compound  space group  system  theory  result
AlIn3NAs3  P3m1  (0001) biaxial strain, ε = +2.4%  r²SCAN  elastic strain energy 11.23 meV/atom; direction-averaged in-plane stress σip (positive for tension) 3.055 GPa
GaInS2  P3m1  cell parameters taken from InGaSe2  MACE-MPA-0+D3(BJ) (machine-learned potential)  bulk elastic modulus 14 GPa
IrMn5  Amm2  cell parameters taken from Mn5Ni  GGA-PBEsol  electronic density of states near the Fermi level (within about 0.2 eV) 1.042 states/eV per atom
LiNaK4B2P4  Cm  pressure: 3 GPa  PET-OMAD-S (machine-learned potential)  volume per atom 22.6 Å³ per atom